First-principles data

formula  symmetry  system  method  remark  result
Cl5GaNa4  C2/m, #12  -1% (001) biaxial strain  SevenNet-l3i5 (machine-learned potential)  -  volume per atom 23.9 Å³/atom
Y4AlS3  I4/mmm  -  r2SCAN+SOC  -  volume per atom 22.7 Å³/atom
cubic perovskite O3RbU  -  -  HSE06  -  magnetic moment 0.20 μB/atom
Ba4Mg4AsP3O2  Amm2  -  HSE06  -  theoretical energy gap 1.00 eV
In7AlSb8  Amm2  -3% uniaxial strain along [010]  HSE06  -  a-axis length 9.203 Å; cell length b 8.919 Å; unit-cell edge length c 13.16 Å; ρ 5.550 g/cm^3; ⟨dNN⟩ 2.763 Å; minimum first-shell distance around In 2.795 Å
Br2ClTl3  P-3m1, #164  -  LDA  -  Voigt–Reuss–Hill shear modulus 8.71 GPa; Young's modulus (Voigt–Reuss–Hill average) 23.64 GPa; elastic stiffness constant C11 40.03 GPa; elastic stiffness constant C12 17.23 GPa; elastic stiffness constant C13 25.60 GPa
Se2V  P-3m1, #164  magnetic ordering: ferromagnetic  r2SCAN+D3(BJ)  doubtful  volume per atom 20.3 Å³/atom
GeSi5  P-3m1, #164  -  Tersoff (force field)  -  volume per atom 20.4 Å³/atom
AgF2H  P63/mmc, #194  -  PBEsol  -  effective mass of electrons 0.55 m0
BeMgSe5Zn3  Imm2, #44  -  PBEsol  -  harmonic average of the effective mass of holes over crystal directions 0.321 m0
AgAuCa4O6  Cmcm, #63  under an applied pressure of 20 GPa  r2SCAN  doubtful  harmonic average of the effective mass of holes over crystal directions 0.741 m0
CdCu3Ti8  C2/m, #12  uniaxial [001] strain of +1.2%  r2SCAN  -  theoretical energy gap 0.00 eV
O3Pb4S  P-43m, #215  -  MS-B86bl  -  volume per atom 25.2 Å³/atom
GaIn3Se3Te  Pm, #6  Pm ordering, 28% unlike pairs  r2SCANh  doubtful: it includes the strain energy of another functional's geometry  configurational energy relative to the ordered Pm structure containing 39% unlike pairs 0.690 meV per atom
Mo2NbS8Ti  P-6m2, #187  -  GFN1-xTB (tight binding)  -  theoretical energy gap 0.00 eV
C10H4F2O2S  Pnma, #62  -  PBEsol+D3(BJ)  doubtful: it includes the strain energy of another functional's geometry  formation energy per atom -0.27 eV/atom